Simulation summary

Q: What does DFT (r2SCAN) give for Ti2V4In3C3 in C2/c, no. 15?
A: The worst-axis ρ_0λ is 31.4 ×10⁻¹⁶ Ω m².

Q: What does DFT (r2SCAN) give for CaZnGe2 in P21/m, no. 11?
A: The worst-axis ρ_0λ is 41.1 ×10⁻¹⁶ Ω m².

Q: What does DFT (r2SCAN) give for ordered Ta0.75Nb0.25Fe2 in R3m, no. 160?
A: The worst-axis ρ_0λ is 11.3 ×10⁻¹⁶ Ω m² and the transport spin polarisation is 4 %.

Q: What does DFT (r2SCAN) give for MgRh2Bi in P4/mmm, no. 123?
A: The worst-axis ρ_0λ is 20.9 ×10⁻¹⁶ Ω m².

Task: estimate the DFT (r2SCAN) result for Sc2Ti4Zn3N3 in C2/c, no. 15.
Answer: worst-axis ρ_0λ 64.8 ×10⁻¹⁶ Ω m²

Q: What does DFT (r2SCAN) give for CaGa7 in C2/m?
A: The worst-axis ρ_0λ is 18.4 ×10⁻¹⁶ Ω m².

Task: estimate the DFT (r2SCAN) result for La5Ni2Cu5 in C2/m, no. 12.
Answer: worst-axis ρ_0λ 25.9 ×10⁻¹⁶ Ω m²

Q: What does DFT (r2SCAN) give for Ni4IrPd in P4/mmm, no. 123?
A: The worst-axis ρ_0λ is 9.50 ×10⁻¹⁶ Ω m² and the transport spin polarisation is 20 %.

Q: What does DFT (r2SCAN) give for Ba2Pt6SnAs in C2/m, no. 12?
A: The worst-axis ρ_0λ is 46.7 ×10⁻¹⁶ Ω m².

Q: What does DFT (r2SCAN) give for Cu3Si in I4/mmm, no. 139?
A: The worst-axis ρ_0λ is 8.28 ×10⁻¹⁶ Ω m².

Task: estimate the DFT (r2SCAN) result for MgPt2Zn2 in C2/m, no. 12.
Answer: worst-axis ρ_0λ 11.0 ×10⁻¹⁶ Ω m²

Q: What does DFT (r2SCAN) give for CeMn4S8 in R-3m?
A: The worst-axis ρ_0λ is 75.0 ×10⁻¹⁶ Ω m² and the transport spin polarisation is -64 %.

Task: estimate the DFT (r2SCAN) result for Zr4CoRh3 in Pm.
Answer: worst-axis ρ_0λ 29.1 ×10⁻¹⁶ Ω m²

Q: What does DFT (r2SCAN) give for BaCu3Sb2 in C2/m, no. 12?
A: The worst-axis ρ_0λ is 68.9 ×10⁻¹⁶ Ω m².

Q: What does DFT (r2SCAN) give for LaZnGa4 in P6/mmm, no. 191?
A: The worst-axis ρ_0λ is 28.5 ×10⁻¹⁶ Ω m².

Q: What does DFT (r2SCAN) give for CaBi2RhO6 in P21/c, no. 14?
A: The worst-axis ρ_0λ is 141 ×10⁻¹⁶ Ω m² and the transport spin polarisation is -100 %.

Task: estimate the DFT (r2SCAN) result for Ca2Cu4GaGe3 in P-4m2, no. 115.
Answer: worst-axis ρ_0λ 15.1 ×10⁻¹⁶ Ω m²

Q: What does DFT (r2SCAN) give for CeCuAsH in P-3m1, no. 164?
A: The worst-axis ρ_0λ is 351 ×10⁻¹⁶ Ω m² and the transport spin polarisation is 59 %.

Task: estimate the DFT (r2SCAN) result for W3Cr4 in I4/mmm.
Answer: worst-axis ρ_0λ 38.0 ×10⁻¹⁶ Ω m²

Task: estimate the DFT (r2SCAN) result for La2ScAlO in P4/mmm, no. 123.
Answer: worst-axis ρ_0λ 22.9 ×10⁻¹⁶ Ω m²

Q: What does DFT (r2SCAN) give for Hf2Cu2Ga3 in C2/m, no. 12?
A: The worst-axis ρ_0λ is 21.0 ×10⁻¹⁶ Ω m².

Q: What does DFT (r2SCAN) give for LaMg5Ni2 in Immm?
A: The worst-axis ρ_0λ is 17.2 ×10⁻¹⁶ Ω m².

Task: estimate the DFT (r2SCAN) result for SrPd2Al9 in I41/amd.
Answer: worst-axis ρ_0λ 26.9 ×10⁻¹⁶ Ω m²

Q: What does DFT (r2SCAN) give for SrAu2Sn2 in P4/nmm, no. 129?
A: The worst-axis ρ_0λ is 24.7 ×10⁻¹⁶ Ω m².